DFT results

formula  symmetry  method  result
La2Ag3Au  No. 25  r2SCAN meta-GGA  reflectance (450 nm) 50 %; reflectance (550 nm) 57 %; reflectance (633 nm) 65 %; reflectance (650 nm) 68 %
double perovskite Ba2CaReO6  No. 225  r2SCAN meta-GGA  states at Fermi level with spin-orbit coupling 0.31 per eV per atom
La2MgNi4Sn3  No. 115  r2SCAN meta-GGA  formation energy -0.50 eV/atom
LaMgZn10  No. 47  r2SCAN meta-GGA  states at the Fermi level 0.26 per eV per atom
MnFe2F8  No. 121  r²SCAN+U  electron density of states mass 41 m_e; effective density of conduction states at 300 K 6.7e+21 per cm³; distance to the next conduction band of its spin 0.00 eV; hole mass 30 m_e; hole density of states mass 13 m_e; effective density of valence states at 300 K 1.1e+21 per cm³
C9H19O4PSi  P21  r²SCAN+rVV10 shifted to the HSE06 gap  onset of direct absorption at 1 per μm 6.22 eV; calculated onset above band gap 0.08 eV; onset of direct absorption at 10 per μm 6.57 eV; direct absorption at 589 nm 0.00 per μm; efficiency of an ideal solar cell 0.5 μm thick by direct absorption 0.0 %
Sr2GeP2  No. 14  r²SCAN+rVV10  energy above hull 20 meV/atom; cohesive energy 4.04 eV/atom; density 4.00 g/cm³
CaCoIrAs2  No. 119  r2SCAN meta-GGA  resistivity times mean free path along worst axis 30.1 ×10⁻¹⁶ Ω m²